First-principles data

Formula  System  Functional  Remark  Result
amorphous phase of In-Ga-Zn-O with 1:4:1 cation stoichiometry  O atom (bonded to 2 Ga and 1 Zn; 3.65 Å from the defect) at an O vacancy holding two H (charge +2; as one H on metal and a hydroxyl; the missing O was bonded to 1 In, 1 Ga and 1 Zn; nearest metals Ga at 2.1 Å, Zn at 2.2 Å, In at 2.7 Å, Ga at 2.8 Å and Zn at 3.1 Å)  HSE06 on r²SCAN geometries  such values missed their lab check; a learned potential made the glass  quadrupole coupling C_Q of ¹⁷O 5.58 MHz
bare Al(111)  ordered monolayer of the phosphonic acid C12H27O3P (R-PO(OH)2 → RPO3* + H2, R = dodecyl), 3.63 molecules per nm², 1 per cell  rev-vdW-DF2  this kind of calculation missed its lab check; such changes were mostly too negative; a thicker slab binds a little more weakly  change in work function on coating -1.17 eV